formula, space group, system, theory, result
cubic Co8N, Fm-3m, -, PBEsol, length of lattice vector a 7.091 angstrom; density 9.044 g/cm^3; mean nearest-neighbor separation 1.987 angstrom; minimum atomic pair distance r_min 1.839 angstrom
monoclinic HfS3, P21/m, "Hf-site Ga, substitution level 1/8", r2SCAN+D3(BJ), length of lattice vector a 5.101 angstrom; b lattice parameter 3.615 angstrom; c-axis length 9.048 angstrom; average of the 8 shortest interatomic distances from the doping site 2.747 angstrom; volume change per atom 1.387 %
TaRu3B, Pm-3m, "W substituting for Ta, 1 in 8", r2SCAN, length of lattice vector a 4.039 angstrom; average of the 12 shortest interatomic distances from the doping site 2.820 angstrom; volume change per atom -0.243 %
rhombohedral Rh3Te8, R-3, "Te-site Se (4-fold site), substitution level 1/24", r2SCAN, length of lattice vector a 9.219 angstrom; c-axis length 11.10 angstrom; average of the 4 shortest interatomic distances from the doping site 2.693 angstrom; volume change per atom -1.031 %
monoclinic SrWF5, C2/c, "F-site O (site 3 of 3), substitution level 1/20", r2SCAN, length of lattice vector a 9.533 angstrom; b lattice parameter 6.912 angstrom; c-axis length 7.982 angstrom; mean dopant–nearest-neighbour distance 1.729 angstrom; volume change per atom 1.676 %
CsCl-type VRu, -, "vanadium-site Al, substitution level 1/16", r2SCAN, length of lattice vector a 2.986 angstrom; average of the 8 shortest interatomic distances from the doping site 2.596 angstrom; volume change per atom -0.052 %
Al6P2AsSb3, P3m1, "Sn substituting for Sb (site 1 of 3), 1 in 12", r2SCAN, length of lattice vector a 4.119 angstrom; c-axis length 20.57 angstrom; average of the 4 shortest interatomic distances from the doping site 2.616 angstrom; volume change per atom -0.075 %
hexagonal Co3Si, P63/mmc, "Si-site Ir, substitution level 1/6", r2SCAN, length of lattice vector a 4.910 angstrom; c-axis length 3.945 angstrom; average of the 12 shortest interatomic distances from the doping site 2.463 angstrom; volume change per atom 1.687 %
ZrTiS4, -, "Zr-site Nb in a sheet, substitution level 1/6", r2SCAN, length of lattice vector a 3.537 angstrom; b lattice parameter 6.123 angstrom; vertical distance between the top and bottom atoms 2.920 angstrom; average of the 6 shortest interatomic distances from the doping site 2.465 angstrom; relative change in area per atom -1.599 %
PtGaSi, -, "(101) film, about 10 Å thick (on the ordered crystal's own axes)", PBEsol, length of lattice vector a 4.100 angstrom; b lattice parameter 7.197 angstrom; mean nearest-neighbor separation 2.478 angstrom; vertical distance between the top and bottom atoms 8.341 angstrom
1T-SiTe2, -, -, rVV10, length of lattice vector a 3.840 angstrom; c-axis length 6.732 angstrom
Fr2NaAsBr6, Fm-3m, -, HSE06, length of lattice vector a 11.25 angstrom; density 4.769 g/cm^3; mean nearest-neighbor separation 2.950 angstrom; minimum atomic pair distance r_min 2.651 angstrom
AlB2-type ZrB2, -, "Zr-site Al, substitution level 1/8", PBEsol, length of lattice vector a 3.128 angstrom; c-axis length 3.507 angstrom; average of the 12 shortest interatomic distances from the doping site 2.496 angstrom; volume change per atom -1.710 %
Ti2V2C3N, R-3m, "Sn substituting for V, 1 in 8", r2SCAN, length of lattice vector a 3.011 angstrom; c-axis length 29.36 angstrom; average of the 6 shortest interatomic distances from the doping site 2.195 angstrom; volume change per atom 2.912 %
Cr2TeO6, -, "(001) film, about 9 Å thick", PBEsol, length of lattice vector a 4.547 angstrom; mean nearest-neighbor separation 1.808 angstrom; vertical distance between the top and bottom atoms 8.859 angstrom
CrB-type NbB, -, "B-site P, substitution level 1/14", r2SCAN, length of lattice vector a 3.323 angstrom; b lattice parameter 8.770 angstrom; c-axis length 3.192 angstrom; average of the 2 shortest interatomic distances from the doping site 2.064 angstrom; volume change per atom 1.852 %